First-principles data

Crystal; Space group; Theory; Result
La2OS2; P21/c; r²SCAN; calculated band gap 2.74 eV
α-CTa2; #164; r²SCAN; "principal plasma energy ratio ħω_p,mid/ħω_p,max 0.91; solar-weighted absorptance of a planar surface 46 %; daylight transmittance at a film thickness of 200 nm 0.00 %; LSPR quality factor −ε′/ε″ (λ = 555 nm) 0.00; reflectance at 555 nm 50 %; reflectance difference between polarizations at 555 nm 3 points"